Calculated properties

formula  case  method  saddle-point distance R(Ga···Al) of the bond formed in the reaction [Å]  saddle-point distance R(Cl···N) of the bond formed in the reaction [Å]  TS bond length of the scissile Ga-Cl bond [Å]  lower bound on the magnitude of the TS imaginary frequency [cm⁻¹]
clean AlN(11-20)  reaction GaCl3(g) → GaCl2* + Cl* (dissociative adsorption; GaCl2 goes to the Al atom and Cl to the N atom) at two bonded surface atoms (bare Al and bare N), 1.07 nm² cell  r2SCAN+rVV10  3.03  2.02  3.16  508